Calculated properties

With PET-OMAD-S (machine-learned potential), we obtain for Na substituting for Bi in rhombohedral Bi2Te3 in R-3m (1 in 14) (remark: doubtful: it includes the strain energy of another functional's geometry) a substitution energy of -0.5 eV.
Calculations on Sc3GeTe2 in Fddd with r²SCAN yield a density of states within about 0.4 eV of the Fermi level of 0.422 states/eV per atom.
With AM05, we obtain for the (10-10) surface of RbFeMo2O8 in P-3 (14.8 Å film) (remark: not the ground state) a largest spin moment on one atom of 3.966 μB.
With HSE03, we obtain for a (100) slab of PtAgCu2 in I4/mmm (4.0 Å thin film) a theoretical band gap of 0.0 eV.
With GGA-PBEsol, we obtain for the (001) surface of Ru2Ir3Co2 in C2/m (15.6 Å film) a work function of 5.4 eV.
Calculations on Al incorporated on the Ge sublattice in ZrGeSiN4 in I2_12_12_1 (substitution level 1/4) with vdW-DF2 yield a net spin moment of the cell of 0.999 μB and a largest spin moment on one atom of 0.137 μB.
Calculations on In7P4As3 in Cm with SCAN yield a theoretical widest gap near the Fermi level of 0.425 eV and a theoretical gap between filled and empty levels of 0.425 eV.
Calculations on a (100) slab of In2AlAs3 in C2 (12.6 Å thin film) with HSE12 yield a theoretical band gap of 1.8 eV.
Calculations on Sb incorporated on the S sublattice in Ag2SO3 (silver sulfite) in P2_1/c (substitution level 1/8) with r²SCAN+rVV10 yield a net spin moment of the cell of 0.974 μB and a largest spin moment on one atom of 0.169 μB.
Calculations on NaSr2O6At in Fm-3m with mTASK (remark: doubtful) yield a hole mass (harmonic mean over directions) of 1.518 m_e.
With PET-OMat-S (machine-learned potential), we obtain for Fe4Co4PtNi in Amm2 a volume of 12 Å³/atom.
With r²SCAN+rVV10, we obtain for Pb3SnS4 in P2_1/m a theoretical widest gap near the Fermi level of 0.529 eV and a theoretical gap between filled and empty levels of 0.529 eV.
Calculations on a neutral Nb vacancy defect in LiAg2NbSe4 in P-42m (32 atoms per supercell) with SCAN+rVV10 yield a net spin moment of the cell of 0.993 μB and a largest spin moment on one atom of 0.109 μB.
With HISS, we obtain for Cd incorporated on the Ta sublattice (site 1 of 2) in 6R-tantalum diselenide (substitution level 1/8) (remark: doubtful: the cells may differ in a second way, such as a distortion that only some of them made, so their differences needn't come from the stated change) a density of states within about 0.4 eV of the Fermi level of 0.328 states/eV per atom.
With optPBE-vdW, we obtain for ordered Pd4Te0.5Se0.5 in C2 a density of states within about 0.4 eV of the Fermi level of 0.751 states/eV per atom.
With HSE, we obtain for Hf2Pt9Sb in P4/mmm a density of states within about 0.4 eV of the Fermi level of 0.257 states/eV per atom.
With LDA, we obtain for a (110) slab of ordered CoGe0.2Si0.8 in P4/m (13.6 Å thin film) a work function of 4.7 eV.
Calculations on Mo substituting for Fe in CaFe6Ge6 in P6/mmm (1 in 18) with MACE-MPA-0 (machine-learned potential) yield a substitution energy of 0.6 eV.
With PET-OMat-S (machine-learned potential), we obtain for Sr incorporated on the In sublattice (3-fold site) in In3Se4 in R-3m (substitution level 1/12) (remark: doubtful: it includes the strain energy of another functional's geometry) a substitution energy of -2.2 eV.
With r²SCAN, we obtain for Cd substituting for Au (11-fold site) in Au2Zn3Sn2 in P63/mmc (1 in 12) (remark: doubtful) a substitution energy of 1.2 eV.
With HSE, we obtain for a (100) slab of V2GeO6 in C2/m (20.6 Å thin film) a work function of 7.0 eV.
With rSCAN, we obtain for a neutral Mg interstitial in spinel MgSc2Se4 in Fd-3m (28-atom cell) (remark: doubtful) a net spin moment of the cell of 0.488 μB and a largest spin moment on one atom of 0.084 μB.
Calculations on Pb incorporated on the Al sublattice in Zr2ZnAl in I4/mmm (substitution level 1/8) with r²SCAN yield a density of states within about 0.4 eV of the Fermi level of 0.691 states/eV per atom.
With r²SCAN, we obtain for a neutral Cr vacancy defect in Mo4Cr3 in P6/mmm (28 atoms per supercell) a density of states within about 0.4 eV of the Fermi level of 0.937 states/eV per atom.